Simulation summary

formula  space group  system  functional  result
tetragonal La₆Fe₉Al₅  No. 140  (001) face  r²SCAN  r²SCAN adsorption energy E_ads of molecularly adsorbed N₂ -3.73 eV
Ta2NiP  P21/m  (100) surface, no spin  r²SCAN  E_surf 2.38 J m⁻²
trigonal GeSi₇O₁₆  No. 152  fluorine at an interstitial site  r2SCAN, against HSE06's band edges  defect donor level below the conduction band edge 5.91 eV; acceptor transition level relative to the valence band maximum 1.91 eV; deepest defect level measured from the nearest band edge 1.91 eV
Fe15Pt40Bi  P1  -  r²SCAN  shear modulus of elasticity 62 GPa; E-modulus 171 GPa